| Crystal | Space group | Case | Theory | Remark | Result |
|---|---|---|---|---|---|
| hafnium oxide HfO2 | Pca21 | point defect Ar_i | HSE06 | the carriers may be the host's own; a lower state may be missing; a charge may not be stable; a further charge may be stable; this method missed its lab check | most positive stable charge state 4 e |
| ZrO2 | Pca21 | Ir on Zr's site | r2SCAN with HSE06 band edges | the carriers may be the host's own; a charge may not be stable; a further charge may be stable | most positive stable charge state 3 e |
| molybdenite (MoS2) | P63/mmc | point defect Ni_i | r2SCAN+rVV10 with HSE06 band edges | a lower state may be missing; a further charge may be stable | most positive stable charge state 1 e; minimum stable charge q_min 0.00 e |
| zinc-blende InP | F-43m | point defect B_P | HSE06 | a further charge may be stable | most positive stable charge state 0.00 e; minimum stable charge q_min -2 e |
| ordered InAs0.25P0.75 | P-43m | point defect O_P, atomically ordered alloy | DD-RSH-CAM | this method missed its lab check | most positive stable charge state 1 e |
| rutile GeO2 | P42/mnm | point defect P_O | HSE06 | a further charge may be stable; not checked against measurements | most positive stable charge state 5 e; minimum stable charge q_min -1 e |
| 1T-HfS2 | - | point defect Si_i | r2SCAN+rVV10 with HSE06 band edges | a lower state may be missing; the guest may have taken a host atom's site; a charge may not be stable; a further charge may be stable | most positive stable charge state 4 e |
| 3C-SiC | - | point defect Ca_Si | r2SCAN with HSE06 band edges | - | most positive stable charge state 1 e |